Computed values

Within optB88-vdW//rev-vdW-DF2, *Al(C$_2$H$_5$)$_2$ + *TaF$_5$ → *Al(C$_2$H$_5$)$_2$F + *TaF$_4$ on Al-terminated Al$_3$Ta(110) (remark: the same calculation in rev-vdW-DF2 missed its lab check) is found to have a barrier height from the separately adsorbed reactants of 0.00 eV. Within optB88-vdW//rev-vdW-DF2, the reaction HfNBr* + H* → HfN* + HBr* on Hf/N-terminated HfN(100) (remark: the same calculation in rev-vdW-DF2 missed its lab check; the program warned about an electronic state; freeing the products takes more than this barrier; only an estimate, as no saddle converged; a reactant or product has no intact minimum) is found to have a barrier height from the separately adsorbed reactants of 3.20 eV. Within optB88-vdW//rev-vdW-DF2, the CCH$_2$CHC* + O* → CCHCHC* + OH* step on the (211) surface of Ir (remark: the same calculation in rev-vdW-DF2 missed its lab check) is found to have a barrier height from the separately adsorbed reactants of 1.33 eV. Within rev-vdW-DF2, the reaction Al(N(CH3)2)2* + TiF4* → Al(N(CH3)2)2F* + TiF3* on Al-terminated γ-TiAl(110) (remark: this method missed its lab check) is found to have a barrier height from the separately adsorbed reactants of 0.45 eV. the CHCHC(O)CCHC* + O* → CCHC(O)CCHC* + OH* step on the (110) surface of Mo was studied in RPBE//rev-vdW-DF2, where its barrier height from the separately adsorbed reactants equals 1.61 eV. the reaction Si2H6* + Cl* → SiH3SiH2* + HCl* on Si-terminated NbSi2(10-12) was studied in rev-vdW-DF2 (remark: this method missed its lab check), where its barrier height from the separately adsorbed reactants equals 1.29 eV. the CH$_2$* + O* → CH* + OH* step on the (0001) surface of Ru was studied in RPBE//rev-vdW-DF2, where its barrier height from the separately adsorbed reactants equals 1.29 eV. the reaction Ni(tmeda)Cl2* + SiCl3* → Ni(tmeda)Cl* + SiCl4* on Ni-terminated δ-Ni2Si(100) (axes b < a < c) (tmeda: tetramethylethylenediamine) was studied in optB88-vdW//rev-vdW-DF2 (remark: the same calculation in rev-vdW-DF2 missed its lab check; only an estimate, as no saddle converged; further bonds break past the saddle), where its barrier height from the separately adsorbed reactants equals 0.78 eV. the reaction Mo(NH2)F3* + H* → Mo(NH2)F2* + HF* on Mo/N-terminated β-Mo2N(001) was studied in RPBE//rev-vdW-DF2, where its barrier height from the separately adsorbed reactants equals 1.69 eV. Within r²SCAN+rVV10//rev-vdW-DF2, the reaction AlI3* + CuCl* → AlClI3* + Cu* on Al-terminated θ-CuAl2(001) (remark: the same calculation in rev-vdW-DF2 missed its lab check; further bonds break past the saddle; the top lies below the separated reactants or products) is found to have a barrier height from the separately adsorbed reactants of 0.01 eV. Within optB88-vdW//rev-vdW-DF2, the reaction Ir(Cp)* + H* → Ir* + CpH* on Al/Ir-terminated IrAl(110) (remark: the same calculation in rev-vdW-DF2 missed its lab check; only an estimate, as no saddle converged) is found to have a barrier height from the separately adsorbed reactants of 2.69 eV. Within optB88-vdW//rev-vdW-DF2, the surface step H$_2$* + I* → HI* + H* over Si-terminated TaSi$_2$(10$\bar{1}$2) (remark: the same calculation in rev-vdW-DF2 missed its lab check; the surface itself rearranges) is found to have a barrier height from the separately adsorbed reactants of 1.38 eV. Within RPBE//rev-vdW-DF2, *Sc(CH$_3$)Cl$_2$ + *H → *ScCl$_2$ + *CH$_4$ on the mixed Al/Sc-terminated Al$_3$Sc(111) surface (remark: the saddle is only one stage's, and another may be higher; DFT didn't follow the whole path) is found to have a barrier height from the separately adsorbed reactants of 0.72 eV. Within rev-vdW-DF2, the reaction H2O* + O* → 2 OH* on Si-terminated hexagonal MoSi2(10-11) (remark: this method missed its lab check) is found to have a barrier height from the separately adsorbed reactants of 0.09 eV. Within r²SCAN+rVV10//rev-vdW-DF2, the reaction Rh(hfac)* + H* → Rh* + Hhfac* on Rh(111) (Hhfac: hexafluoroacetylacetone (enol), hfac: hexafluoroacetylacetonate) (remark: the same calculation in rev-vdW-DF2 missed its lab check; the saddle is only one stage's, and another may be higher; DFT didn't follow the whole path; the slab's lower magnetic state isn't used) is found to have a barrier height from the separately adsorbed reactants of 0.99 eV. the CH$_3$CH(C)NCHCNCCH$_2$* + O* → CH$_3$CH(C)NCHCNCCH* + OH* step on the (111) surface of Ni was studied in rev-vdW-DF2 (remark: this method missed its lab check), where its barrier height from the separately adsorbed reactants equals 0.93 eV. Within r²SCAN+rVV10//rev-vdW-DF2, the reaction H2O* + I* → HI* + OH* on Si-terminated PtSi(011) (axes b < a < c) (remark: the same calculation in rev-vdW-DF2 missed its lab check) is found to have a barrier height from the separately adsorbed reactants of 0.54 eV. Within r²SCAN+rVV10//rev-vdW-DF2, *NiCl$_2$ + *SiH$_3$ → *NiCl + *SiH$_3$Cl on Si-terminated NiSi$_2$(111) (remark: the same calculation in rev-vdW-DF2 missed its lab check; the saddle is only one stage's, and another may be higher; DFT didn't follow the whole path) is found to have a barrier height from the separately adsorbed reactants of 0.83 eV. the (CH$_3$)$_3$CNH$_2$* + O* → CH$_3$C(CH$_2$)(CH$_3$)NH$_2$* + OH* step on the (110) surface of W was studied in rev-vdW-DF2 (remark: this method missed its lab check), where its barrier height from the separately adsorbed reactants equals 1.44 eV. Ti(C$_2$H$_5$)Br$_3$(a) + H(a) → TiBr$_3$(a) + C$_2$H$_6$(a) on Al$_3$Ti(110) (Al-terminated) was studied in r²SCAN+rVV10//rev-vdW-DF2 (remark: the same calculation in rev-vdW-DF2 missed its lab check), where its barrier height from the separately adsorbed reactants equals 0.85 eV. Within r²SCAN+rVV10//rev-vdW-DF2, the reaction Co(iPr-amd)2* + O* → Co(CH3CH(CH2)NC(CH3)NCH(CH3)CH3)(iPr-amd)* + OH* on Co(0001) (iPr-amd: N,N'-diisopropylacetamidinate) (remark: the same calculation in rev-vdW-DF2 missed its lab check; its magnetic state may differ from rev-vdW-DF2's; the barrier may be far too high, as the path may not begin at the reactant's lowest pose) is found to have a barrier height from the separately adsorbed reactants of 1.91 eV.